Simulation summary

SevenNet-l3i5 (machine-learned potential) gives BaF4Sn (P4/mmm, tetragonal) a shear modulus (VRH average) of 20.46 GPa, a VRH Young's modulus of 55.15 GPa, a C11 of 93.27 GPa, a C12 of 45.51 GPa, a C13 of 42.34 GPa and a C33 of 96.44 GPa.
PET-OMat-S (machine-learned potential) predicts that In4GeS3 (I4/mmm) has a shear modulus (VRH average) of 28.95 GPa, a VRH Young's modulus of 75.20 GPa, a C11 of 106.7 GPa, a C12 of 36.82 GPa, a C13 of 41.01 GPa and a C33 of 109.9 GPa.
EAM (force field) gives Pd<sub>2</sub>Au<sub>3</sub>Ni<sub>3</sub> (C222) a shear modulus (VRH average) of 37.03 GPa, a VRH Young's modulus of 103.0 GPa, a highest phonon frequency at q = 0 for the cell used in the calculation of 199.4 cm^-1, an enthalpy of mixing ΔH<sub>mix</sub> from the I4/mmm end members Ni<sub>3</sub>Pd and Au<sub>3</sub>Pd of -13.85 meV atom⁻¹, a Poisson's ratio (Hill) of 0.390 and a speed of sound (longitudinal, polycrystalline) of 3.814 km/s.
SevenNet-0 (machine-learned potential) predicts that ZnPb<sub>6</sub>Se<sub>7</sub> (I4/mmm) has a shear modulus (VRH average) of 16.58 GPa, a VRH Young's modulus of 42.84 GPa, a C11 of 61.91 GPa, a C12 of 38.81 GPa, a C13 of 7.55 GPa and a C33 of 78.43 GPa.
PET-MAD-S 1.6+D3(BJ) (machine-learned potential) predicts that ScInN2 (R3m) has a shear modulus (VRH average) of 47.28 GPa, a VRH Young's modulus of 127.4 GPa, a C11 of 226.1 GPa, a C12 of 106.8 GPa, a C13 of 86.13 GPa and a C33 of 238.9 GPa.
PET-OMAD-S (machine-learned potential) gives Pb<sub>4</sub>Sr<sub>2</sub>Sb<sub>3</sub>As (Cm) a shear modulus (VRH average) of 16.32 GPa, a VRH Young's modulus of 41.94 GPa, a Poisson's ratio (Hill) of 0.285, a speed of sound (longitudinal, polycrystalline) of 2.724 km/s, a transverse acoustic velocity v<sub>T</sub> in polycrystalline form of 1.493 km/s and a Θ<sub>D</sub> (elastic) of 154.9 K.
DFT-PBEsol predicts that WCaO<sub>4</sub> (P2/c) has a shear modulus (VRH average) of 34.56 GPa, a VRH Young's modulus of 91.62 GPa, a Poisson's ratio (Hill) of 0.325, a speed of sound (longitudinal, polycrystalline) of 4.628 km/s and a transverse acoustic velocity v<sub>T</sub> in polycrystalline form of 2.354 km/s. In experiments on WCaO4 (I41/a), the Young's modulus is 96 GPa and the Poisson's ratio is 0.29. In experiments on WCaO4 (scheelite, I41/a), the shear modulus is 37.4 GPa (single crystal, 298 K, isotropic average). In experiments on WCaO4 (tetragonal, I41/a), the longitudinal speed of sound is 4.697 km/s (293 K, Hill average of single-crystal elastic constants) and the transverse speed of sound is 2.466 km/s (293 K, Hill average of measured adiabatic single-crystal elastic constants).
SevenNet-0 (machine-learned potential) predicts that NiMn<sub>3</sub>Lu<sub>2</sub>Ge<sub>4</sub> (C222) has a shear modulus (VRH average) of 30.02 GPa, a VRH Young's modulus of 82.60 GPa, a highest phonon frequency at q = 0 for the cell used in the calculation of 279.6 cm^-1, an enthalpy of mixing ΔH<sub>mix</sub> from the I4/mmm end members LuMn<sub>2</sub>Ge<sub>2</sub> and LuNi<sub>2</sub>Ge<sub>2</sub> of 4.159 meV atom⁻¹, a Poisson's ratio (Hill) of 0.376 and a speed of sound (longitudinal, polycrystalline) of 4.128 km/s.
MACE-MPA-0 (machine-learned potential) predicts that In<sub>2</sub>ScLuN<sub>4</sub> (Cmmm) has a shear modulus (VRH average) of 125.4 GPa, a VRH Young's modulus of 306.6 GPa, a Poisson's ratio (Hill) of 0.223, a speed of sound (longitudinal, polycrystalline) of 6.499 km/s, a transverse acoustic velocity v<sub>T</sub> in polycrystalline form of 3.883 km/s and a Θ<sub>D</sub> (elastic) of 549.5 K.
SevenNet-l3i5 (machine-learned potential) gives Lu2Co2Al (Immm) a shear modulus (VRH average) of 25.76 GPa, a VRH Young's modulus of 71.02 GPa, a Poisson's ratio (Hill) of 0.379, a speed of sound (longitudinal, polycrystalline) of 3.747 km/s, a transverse acoustic velocity v<sub>T</sub> in polycrystalline form of 1.656 km/s and a Θ<sub>D</sub> (elastic) of 214.3 K.
DFT-PBEsol gives RbAlCl6 (P1) a shear modulus (VRH average) of 2.42 GPa, a VRH Young's modulus of 6.28 GPa, a highest phonon frequency at q = 0 for the cell used in the calculation of 493.2 cm^-1, a Poisson's ratio (Hill) of 0.295, a speed of sound (longitudinal, polycrystalline) of 2.024 km/s and a transverse acoustic velocity v<sub>T</sub> in polycrystalline form of 1.090 km/s.
PET-OMat-S (machine-learned potential) gives LiCsSe (P4/nmm) a shear modulus (VRH average) of 10.92 GPa, a VRH Young's modulus of 26.92 GPa, a C11 of 34.96 GPa, a C12 of 11.28 GPa, a C13 of 11.01 GPa and a C33 of 19.88 GPa.